Calculated properties

La3AgGeS7 [P63], +2% biaxial strain in the (0001) plane / SevenNet-0+D3(BJ) (machine-learned potential) / volume: 23.0 Å³ per atom
ordered W0.4Mo0.6N [P-6m2], +0.8% [0001] uniaxial strain / r²SCAN+rVV10 (remark: doubtful: it includes the strain energy of another functional's geometry) / strain energy per atom: 2.473 meV atom⁻¹
LiRhAl2 [Fm-3m] / DFT (PBEsol) / mean density of states in a window of roughly ±0.2 eV centred on EF: 0.373 states/eV per atom / mean carrier speed at the Fermi energy: 8.141 10⁵ m/s / Hill-averaged shear modulus GH: 62.82 GPa / VRH-averaged elastic modulus E: 161.8 GPa / C11: 167.2 GPa / C12: 106.7 GPa
SnSi2 [C2/m] / MACE-MPA-0 (machine-learned potential) / volume: 24.9 Å³ per atom